Calculated properties

With rev-vdW-DF2//r2SCAN+rVV10, we obtain for the reaction HF(g) → F(surface) + 1/2 H2(g) on F adsorbed on clean Ru(10-10), coverage 8.7 nm⁻² (0.92 nm^2 surface supercell) (remark: r2SCAN+rVV10 missed its lab check; its electronic state is in doubt; r2SCAN+rVV10's magnetism here may be an artefact) a mean energy of reaction for building up this coverage from zero of -0.43 eV.

Calculations on N_O near the a-HfO2/a-InGaZn4O7 interface (distance to interface 2 = 0.2 Å, in a-InGaZn4O7, nearest neighbors 2 × Hf, 1 × Zn) with r²SCAN (remark: one site in one model; the glass itself may hold the carrier; includes a wider rearrangement of the stack; not converged with the cell's size; the same calculation in HSE06 missed its lab check) yield a (+5/+4) charge transition level above the VBM of amorphous InGaZn4O7 of 0.35 eV and a (+4/+3) charge transition level above the VBM of amorphous InGaZn4O7 of 0.99 eV.

Calculations on an O vacancy near the interface of amorphous Al2O3 on ZnO(11-20) (1.7 Å into the amorphous Al2O3 from interface 1, at a site bonded to 3 Al) with HSE (remark: one site in one model) yield a net spin magnetic moment in charge state +2 of 0.00 μ_B and a shortest Al-Al distance across the vacancy in charge state +2 of 3.90 Å.

Calculations on the gas-phase reaction Mo(MeCp)(CO)2(NO) + Si(NH2)4 → Mo(NHSi(NH2)3)(CO)2(NO) + MeCpH (second reactant: a molecular model of an amino group; surface modeled: silicon nitride; MeCpH: 1-methylcyclopentadiene) with transition-state theory with Eckart tunneling on PW6B95-D3(BJ)//ωB97X-D3(BJ) (ωB97X-V for some structures) (remark: not checked against measurements; another of the model's groups binds in the highest saddle, which may lie too low) yield a log10 k_HPL at 100 °C (k in cm³/molecule/s) of -30.6, a log10 k_HPL at 200 °C (k in cm³/molecule/s) of -27.6, a log10 k_HPL at 300 °C (k in cm³/molecule/s) of -25.6 and a log10 k_HPL at 400 °C (k in cm³/molecule/s) of -24.1.

Calculations on an O atom (neighbours Ga at 1.85 Å (which has 4 O), Zn at 1.97 Å (4 O), Ga at 2.09 Å (5 O), In at 2.21 Å (5 O)) in amorphous multicomponent oxide with In, Ga and Zn cations in a mole ratio of 1:4:1 (sample 5, generated by quenching, no defect introduced, smeared by 1 eV, energy axis anchored to the peak position measured for ZnO) with LAK with a full core hole on r2SCAN geometries (remark: not checked against measurements; a learned potential made the glass) yield an O K-edge absorption cross section at the 1st of 2 peaks of 1.22 Mb and a σ_peak (O K-edge, 2nd of 2 peaks) of 0.70 Mb.

With PBEsol on HSE06 geometries, we obtain for substitutional iron in diamond-cubic Ge (space group Fd-3m) (at the measured lattice, charge -2, spin 2, about D2d symmetry, nucleus: Fe with 4 Ge at 2.40 Å, part of the defect and with the most spin) (remark: another electronic state than HSE06's) an atomic spin population (Voronoi partitioning) of 3.043 electrons.

With r2SCAN+rVV10, we obtain for the band of the rock of CH3 bonded to Si (mixed with the antisymmetric Si-C stretch of CH3 bonded to Si; the 2nd highest in wavenumber of 3 such; 2 modes per cell) at the reacting site before the step O-SiMe3* + ZrCl4 → O-ZrCl3* + SiMe3Cl (earlier: SiMe3(NMe2) binds at O-H and loses NMe2 as HNMe2) on hydroxylated α-cristobalite SiO2(101) (single silanols, 4.9 OH/nm²) (supercell cross-section 1.6 nm²) a proportion of the band due to the named motion of 58 %.

Calculations on R3m-phase InGaZnO4 doped on the Zn site at V/(V + Zn) = 11.1 at.% (1.4×10²¹ V atoms/cm³) (layered Ga/Zn ordering, periodically repeated neutral impurities, r2SCAN lattice of the pure host crystal, spin-orbit coupling not included) with HSE06 on r2SCAN geometries (remark: this method missed its lab check) yield an optical band gap widening of the undoped host with the same number of electrons in the rigid-band model of 1.341 eV, a rigid-band electron optical effective mass of the undoped host at equal carrier density of 0.455 m_0 and a bare plasma frequency ω_p of the pristine host under rigid-band n-type doping to the same carrier density of 2.03 eV.

With DD-RSH-CAM, we obtain for a molybdenum dopant on a zinc site in zinc-blende ZnSe (space group F-43m) a d_NN(Mo–Se) at q = +2 of 2.43 Å, a Mo dopant offset from the lattice site at q = +2 of 0.07 Å, a d_NN(Mo–Se) at q = +1 of 2.47 Å, a Mo dopant offset from the lattice site at q = +1 of 0.13 Å, a d_NN(Mo–Se) at q = -1 of 2.56 Å and a Mo dopant offset from the lattice site at q = -1 of 0.20 Å.

With PBEsol ΔSCF on r2SCAN+rVV10 geometries, we obtain for a Cl atom (in Cl3Zr; bonded to Zr; one of 3 alike) of reacted ZrCl4 (split into Cl3Zr (on O) and Cl (with no bond to the surface)) on Si(111) with a full monolayer of OH in on-top sites (θ = 0.87 nm⁻²) (remark: its lab check passed, but had no case like this; an idealized termination; other products may be lower) a BE(Cl 2p3/2) relative to E_vac of the surface prior to adsorption (single-line experimental calibration) of 203.16 eV.

With HSE06 ΔSCF on r2SCAN+rVV10 geometries, we obtain for a C atom (bonded to 3 H and In; one of 2 alike) of intact adsorbed InMe3 on bare amorphous Al2O3 (coverage 0.90 per nm²) (remark: its lab check passed, but had no case like this; one small patch, and a learned potential made the glass; partly dissociated, with a bond stretched by over 18%; at best metastable, as a reacted form is lower) a BE(C 1s) relative to E_vac of the surface prior to adsorption (single-line experimental calibration) of 289.63 eV.

Calculations on H trapped at a vacancy of Ta in TaSi2 (space group P6222) (H next to 2 Si and 1 Ta) with r²SCAN (remark: rough, from a coarse k-mesh) yield a relaxation volume ΔV_rel of -2.4 Å3.

Calculations on the band of the C-H stretch of CH3 bonded to C (the lower in wavenumber of 2 such; one mode per cell) at the reacting site after the step ZnEt2 → ZnEt* + Et* on bare Mo(110) surface (supercell cross-section 1.1 nm²) with r2SCAN+rVV10 (remark: such values missed their lab check in r2SCAN+rVV10; the product may have lower forms) yield an ω_harm of 2348 cm^-1, a Morse estimate of the anharmonic vibrational wave number of 2217 cm^-1 and an ω_harm (D in place of H) of 1714 cm^-1.

Calculations on Si2Cl6* on Cl-precovered Ni-terminated δ-Ni2Si(100) (cell axes ordered b < a < c, 3.8 Cl per nm²) (cell cross-section 1.05 nm^2) with optB88-vdW//rev-vdW-DF2 (remark: the same calculation in rev-vdW-DF2 missed its lab check on clean surfaces; the layer rearranges into a higher form than its reference, and a lower one may exist) yield a chemisorption or physisorption energy (negative if bound) of -1.42 eV and an E_ads − E_ads(clean surface), positive if weaker of -0.23 eV.

With binary-encounter-Bethe (BEB) theory on G0W0 levels//ωB97X-D3(BJ), we obtain for gaseous Zn(SH)2 (name: bis(sulfanyl)zinc) (remark: not checked against measurements) an electron-impact total ionization cross section (TICS) at 10 eV of 0.0203 Å², an electron-impact total ionization cross section (TICS) at 12 eV of 0.843 Å², an electron-impact total ionization cross section (TICS) at 15 eV of 2.53 Å², an electron-impact total ionization cross section (TICS) at 20 eV of 5.15 Å², an electron-impact total ionization cross section (TICS) at 30 eV of 8.57 Å² and an electron-impact total ionization cross section (TICS) at 50 eV of 11.0 Å².

With HSE, we obtain for C on Si's site with added H near the interface of nitrided SiO2 on the polar faces of 4H-SiC (Si-face 4H-SiC(0001)/nitrided SiO2 interface 1, 0.7 Å on the 4H-SiC side) (remark: one site in one model) a net spin magnetic moment in charge state -1 of 0.00 μ_B.